crystal	functional	remark	E$_{ad}$ at the lower side of the step edge (isolated-atom reference, negative = stable) [eV]
a single W adatom at a B step (with a triangular microfacet) of Ir(111)	RPBE	the same calculation in r2SCAN+rVV10 missed its lab check on metal adatoms; the adatom is metastable, as it's lower once it enters or rearranges the surface	-7.070
lone Ni adatom at a square-microfaceted A step on Al(111)	PBEsol	the same calculation in r2SCAN+rVV10 missed its lab check on metal adatoms; the adatom is metastable, as it's lower once it enters or rearranges the surface	-5.899